First-principles data

* AlSiCN (Pmn2$_1$, #31): r2SCAN+rVV10 incompressibility 220 GPa
* HgBeS2 (I-42d): r2SCAN meta-GGA incompressibility 76 GPa
* InIrO4 (Cmmm): DFT (PBEsol) incompressibility 192 GPa
* Mn$_{13}$Ge$_2$ (C2/m, #12): r2SCAN meta-GGA incompressibility 81 GPa
* Cs$_2$MgBr$_4$ (I4/mmm, #139): r2SCAN meta-GGA incompressibility 17 GPa
* MgIn$_2$SnAs$_4$ (I$\bar{4}$2m, #121): r2SCAN meta-GGA incompressibility 55 GPa
* TbHf$_4$N$_6$ (Cmcm, #63): r2SCAN meta-GGA incompressibility 229 GPa
* Sc$_3$ZrN$_4$ (Cmmm, #65): DFT (PBEsol) incompressibility 228 GPa
* TlGeI3 (Pnma): r2SCAN+rVV10 incompressibility 22 GPa
* LaY$_3$S$_6$ (P2$_1$/m, #11): r2SCAN meta-GGA incompressibility 75 GPa
* SrP3 (C2/m): r2SCAN+rVV10 incompressibility 54 GPa
* InVO$_4$ (I$\bar{4}$, #82): r2SCAN+rVV10 incompressibility 6 GPa [experimental value: InVO4 (CrVO4-type, Cmcm): bulk modulus = 69 GPa]